| formula | space group | system | theory | remark | result |
|---|---|---|---|---|---|
| the reaction HF* → F* + H* on Si-terminated tetragonal WSi2(112) | - | - | rev-vdW-DF2 | - | transition-state F–H bond length for the bond being broken 1.14 Å; modulus of the imaginary harmonic frequency of the transition structure on a rigid slab 646 cm^-1; net Bader charge of the adsorbate at the transition state -0.38 e; zero-point energy correction to the forward activation energy -0.12 eV |
| amorphous In-Ga-Zn-O (In:Ga:Zn = 4:1:1) | - | O atom (bonded to 4 In; to 3 In without the defect; 2.47 Å from the defect) at an O vacancy holding two H (charge 0; as two H on metals; the missing O was bonded to 4 In; nearest metals In at 2.2 Å, In at 2.2 Å, In at 2.2 Å, In at 2.3 Å and In at 3.7 Å) | r²SCAN | such values missed their lab check; a learned potential made the glass; includes a lasting rearrangement of the glass | ¹⁷O quadrupole coupling constant (C_Q) 2.67 MHz; asymmetry parameter η of the electric field gradient tensor 0.56 |
| amorphous Si3N4 with 4.3 NH2 and 4.3 NH per nm² | - | reaction N-H* + MoCl5 → N-MoCl4* + HCl at a full inhibitor layer of 2,2,6,6-tetramethyl-3,5-heptanedione (enol) (bound by Hthd + NH2* → C11H19O2* + NH3; 1.7 per nm²), 1.16 nm² cell | rev-vdW-DF2//r²SCAN+rVV10 | not checked against measurements; its edge-sharing tetrahedra may be unusually reactive; one patch of a glass that a learned potential made; the slab has a lower form | overall reaction energy, separated reactants to separated products 1.10 eV |
| the reaction dmap* + HI* → Hdmap* + I* on Ni(111) | - | Hdmap: 1-dimethylamino-2-propanol, dmap: 1-dimethylamino-2-propoxide | r²SCAN+rVV10//rev-vdW-DF2 | not checked against measurements | surface reaction energy ΔE, each adsorbate in its own cell -1.02 eV |
| isolated neutral Ca–Sn atom pair | - | different orbitals for different spins, lowest state found | scalar-relativistic MP2 | unlike r2SCAN's | difference between the numbers of majority- and minority-spin electrons at 1.1 Å 0.00 |
| reaction MeCpH* → (MeCp)* + H* on Si-terminated PtSi(011) (axes b < a < c) | - | MeCpH: 1-methylcyclopentadiene | r²SCAN+rVV10//rev-vdW-DF2 | not checked against measurements | surface reaction energy ΔE, each adsorbate in its own cell 0.08 eV |
| amorphous phase of Ta₅₄C₃₆N₁₀ | - | quenched from the melt | GGA-PBEsol | some light atoms bonded to each other; one sample is partly crystalline; a learned potential made the glass | ρ 13.9 g cm⁻³ |
| gas-phase reaction Zr(OMe)3(OiPr) → ZrH(OMe)3 + Me2CO | - | - | ωB97M-V//PBE0-D3(BJ) | not checked against measurements | reaction enthalpy ΔH_r at T = 298 K 212.9 kJ/mol; Δ_rG (298 K, 1 bar) 163 kJ/mol; Δ_rG (500 K, 1 bar) 125 kJ/mol; Δ_rG (700 K, 1 bar) 88 kJ/mol |
| alpha-quartz SiO₂ | - | interstitial H paired with interstitial H (Hᵢ–Hᵢ), charge -1, spin 1/2, about C2 symmetry, nucleus: Si with 2 H at 1.63 Å and 4 O at 1.68 to 1.73 Å, 1.63 Å from the atom with the most spin | HSE | this charge is never the stable one; the isotropic part lacks core polarization | ²⁹Si a_iso 60.9 MHz; anisotropic HF interaction constant b for ²⁹Si (defined by A∥ = a + 2b) -12.6 MHz |
| gas-phase reaction HCl + Si(CH3)(OSiH3)3 → CH4 + SiCl(OSiH3)3 | - | second reactant: a molecular model of a methyl; surface modeled: a low-k organosilicate | PW6B95-D3(BJ)//ωB97X-D3(BJ) | not checked against measurements | enthalpy change of the reaction at 298 K -92.7 kJ/mol |
| amorphous HfO2 | - | reaction Hf-O + H2O → Hf-OH + H-O of one molecule with one Hf-O bond, at one 2.2 Å bond picked as typical, with the attacked Hf bonded to 6 O, and the leaving O to 4 Hf at angles of 99°, 102° and 105° to the bond | PBE0-D3(BJ) on r²SCAN+rVV10 geometries | not checked against measurements; a learned potential made the glass; other bonds change too; the search is unsure in glasses with a metal | insertion energy of the intact molecule from the gas phase to a site beside the bond in the empty glass -1.20 eV |
| gas-phase dissociative ionization e⁻ + CuCp(C2Me2) → CuCp + MeC≡CMe⁺ + 2 e⁻ | - | C2Me2: 2-butyne | B2GP-PLYP-D3(BJ)//ωB97X-D3(BJ) | not checked against measurements | thermodynamic energy threshold E_thr at 0 K 11.18 eV |
| a-GaZnO (Ga:Zn = 1:1) | - | O atom (neighbours Ga at 1.89 Å (which has 5 O), Ga at 1.89 Å (4 O), Ga at 2.00 Å (4 O); 3.71 Å from the defect) at an O vacancy holding two H (charge 0; as two H on metals; the missing O was bonded to 2 Ga and 1 Zn; nearest metals Ga at 1.8 Å, Zn at 1.9 Å, Ga at 2.2 Å, Zn at 3.2 Å and Ga at 3.2 Å) | LAK ΔSCF on r²SCAN geometries | not checked against measurements; a learned potential made the glass | O 1s binding energy relative to the average for oxygen in the defect-free film 0.19 eV |
| CH3NC(CH3)NC adsorbed on Cu(111) | - | - | r²SCAN+rVV10//rev-vdW-DF2 | the same calculation in rev-vdW-DF2 missed its lab check | E_f [CH₄(g)/NH₃(g)/H₂(g) reference] 6.17 eV |
| gaseous V(SiH3)Cl3⁺ | - | triplet, rearranged, cation of: trichloro(silyl)vanadium | ωB97X-D3(BJ) | - | vanadium–silicon distance 3.392 Å; distance between the closest pair of vanadium and chlorine atoms 2.096 Å |
| Ge substituting for one Al atom at a depth of 2.5 Å in Al/Sc-terminated Al₃Sc(111) | - | - | r²SCAN+rVV10 on rescaled rev-vdW-DF2 geometries | the same calculation in rev-vdW-DF2 missed its lab check on pure metals | formation energy of substitutional Ge on the Al site (referenced to the elemental solids) -0.12 eV; E_seg (vs. equivalent site 4.9 Å deep, negative when this site is preferred) -0.16 eV |
| HfO₂ in the polar orthorhombic Pca2_1 structure with Al replacing 6.25% and Y replacing 6.25% of the cations, charge-balanced by vacancies on 3.12% of the O sites | - | zero stress, single Hf₂₈Al₂Y₂O₆₂ SQS cell, homogeneous polarization switching with polar and spacer layers interchanged | r²SCAN+rVV10 | the polar phase is strongly distorted | volume per cation at the transition state 33.18 Å^3; calculated VBM–CBM gap (at the transition state) 4.47 eV |
| hydrolysis of the Ga–Sb bond in the GaSb cluster model Ga(OH)₂(H₂O)-SbH₂ by H2O in aqueous solution | - | hydrolysis in pure H₂O, 3 explicit waters in addition to the reactants | ωB97M-V/C-PCM//B3LYP-D4 | this method missed its lab check; includes the metal's uptake of water; the metal may hold too few waters | Gibbs free energy of the reactant complex relative to the separated reactants at 25 °C -14.7 kJ/mol; Gibbs free energy of the first transition state (H transfer) relative to the separated reactants at 25 °C 104.0 kJ/mol; free energy ΔG of the uncleaved intermediate (no group other than water added to the metal) measured from the separate reactants at 25 °C 68.6 kJ/mol; Gibbs energy of the second transition state relative to the separated reactants (Ga-O forms and Ga-Sb breaks, 25 °C) 70.2 kJ/mol; ΔG(separated reactants → product complex) at 25 °C 19.5 kJ/mol |
| SiOC(CH₃)(CHC(CH₃)(O))* → acac* + Si* on the Ru(101̄5) surface | - | acac: acetylacetonate | optB88-vdW//rev-vdW-DF2 | not checked against measurements | surface reaction energy ΔE, each adsorbate in its own cell -0.24 eV |
| bare TiN(100) surface | - | surface N atom (bonded to 5 Ti, and to Hf of the adsorbate; 0.1 Å above the adsorbate-free surface's top heavy atom) beside intact adsorbed Hf(NMe2)4, surface coverage 0.86 nm⁻² | RPBE ΔSCF on r²SCAN+rVV10 geometries | its lab check passed, but had no case like this | Fermi-referenced N 1s XPS binding energy calibrated to a single measured peak 397.20 eV; XPS chemical shift of N 1s from the substrate component -0.02 eV |
| *Al(CH₃CH(CH₂)CH₃)3 + *RhF₆ → *Al(CH₃CH(CH₂)CH₃)3F + *RhF₅ step over the Al–Rh-terminated RhAl (110) facet | - | - | rev-vdW-DF2 | this method missed its lab check; no saddle, as the path falls straight to the products; further bonds break past the saddle; the top lies below the separated reactants or products | proposed-path barrier height with the reactants adsorbed far apart as the zero of energy -2.06 eV |
| substitutional copper on an nickel site in a-Ni₅₀Ta₅₀ | - | averaged over sites | r²SCAN | a learned potential made the glass | Q_B(Cu) -0.61 e; atoms-in-molecules (AIM) volume of Cu 12.9 Å^3; Cu magnetic moment 0.0 μB; nearest-neighbor distance of Cu 2.37 Å |
| 2H-MoS₂ | P6₃/mmc | Er atom occupying a Mo lattice site (ErMo) | HSE | not checked against measurements | highest stable charge state 0.00 e; lower limit of the stable charge states -2 e |
| H-covered diamond(111) | - | reaction H* + H* → H2(g) (recombinative desorption) at two neighbouring top atoms (C-H and C-H), cell area 0.88 nm² | RPBE//r²SCAN+rVV10 | not checked against measurements | E(separated products) − E(initial state) 3.86 eV |
| splitting of adsorbed CH₃OH into adsorbed CH₃O and one hydrogen adatom on the nitrogen-terminated (101̄1) plane of epsilon-phase TaN | - | - | rev-vdW-DF2 | not checked against measurements | surface reaction energy ΔE, each adsorbate in its own cell -1.81 eV |
| Ru in place of one Ir atom 2.2 Å below the Ir(111) surface | - | - | rev-vdW-DF2 | - | Ru height above the topmost atoms of the clean surface -2.17 Å; off-site relaxation distance of ruthenium 0.01 Å; distance from the ruthenium atom to its nearest iridium neighbor 2.66 Å; Bader effective charge of Ru 0.38 e; maximal displacement magnitude among host atoms 0.02 Å |
| bare tungsten(110) | - | reaction HfCp(NMe2)3 → Hf(C5H5)(NMe2)2* + NMe2* (HfCp(NMe2)3 = (cyclopentadienyl)tris(dimethylamido)hafnium) at a full inhibitor layer of ethanethiol (bound by EtSH → C2H5S* + ½ H2; 6.1 per nm²), less one molecule per cell,, surface cell area 1.48 nm², p = 10 Pa | transition-state theory on r²SCAN+rVV10 | not checked against measurements; from a constrained structure, not a true saddle; the final products' energy is unknown; the inhibitors move aside, over an unknown barrier; with estimated vibrations | log10(net TOF / s⁻¹) at 150 °C, without competing reactions -40.1; log10(net TOF / s⁻¹) at 250 °C, without competing reactions -33.8; log10(net TOF / s⁻¹) at 350 °C, without competing reactions -29.5 |
| Ti₃SiC₂ | P6₃/mmc | diffusion of interstitial W | r²SCAN | not checked against measurements | in-plane migration barrier, (001) plane 0.53 eV; transition-state solution energy of W, highest saddle, vs. elemental bulk W 3.18 eV |
| Y/Cl co-substituted TiO₂ (α-PbO₂ type, 8 f.u., 2 Y replacing Ti and 2 Cl replacing O) | - | fully optimized lattice, most stable atomic arrangement found | GGA-PBEsol | the same calculation in r2SCAN+rVV10 missed its lab check; the α-PbO2-type cell is probably only metastable; the α-PbO2-type cell is partly reconstructed; these methods wrongly put other TiO2 phases below rutile; the α-PbO2-type cell's phonons weren't tested | total energy with respect to the rutile phase -70.4 meV per formula unit |
| gas-phase dissociative attachment (e + MgH(NH₂) → NH₂⁻ + MgH) | - | - | CCSD(T)//ωB97X-D3(BJ) | not checked against measurements | thermodynamic energy threshold E_thr at 0 K 2.94 eV |
| H⁻ + SiFCl₂⁺ ion-pair channel of gas-phase SiHFCl₂ under electron impact | - | - | B2GP-PLYP-D3(BJ)//ωB97X-D3(BJ) | not checked against measurements | thermodynamic energy threshold E_thr at 0 K 11.55 eV |
| α-Ga₂O₃ | - | interstitial H (Hᵢ), net charge +1 e | r²SCAN | - | H self-force constant along the softest principal axis 2.8 eV/Å²; H self-force constant in the principal direction of intermediate stiffness 5.8 eV/Å²; largest eigenvalue of the on-site force-constant matrix of H 36.3 eV/Å² |